Simulation summary

hybrid DFT (HSE06) predicts that the O–O complex (O$_\text{P}$–O$_\text{P}$) in InP (charge state +1, total spin 1/2, point group approx. Cs) (remark: this charge is never the stable one) has a net unpaired spin on all indium atoms combined of 0.47 electrons, a net unpaired spin on all oxygen atoms combined of 0.14 electrons and a net unpaired spin on all phosphorus atoms combined of 0.39 electrons.
hybrid DFT (HSE06) predicts that Mg on In's site next to Si on In's site in bixbyite In2O3 (Ia-3) (charge +1, spin 1/2, on the In site with 6 O at a mean 2.18 Å and the In site with 6 O at a mean 2.19 Å, about C1 symmetry) (remark: a lower, rearranged state exists) has a net unpaired spin on all indium atoms combined of -0.02 electrons, a net unpaired spin on all magnesium atoms combined of 0.00 electrons, a net unpaired spin on all oxygen atoms combined of 1.03 electrons and a net unpaired spin on all silicon atoms combined of -0.01 electrons.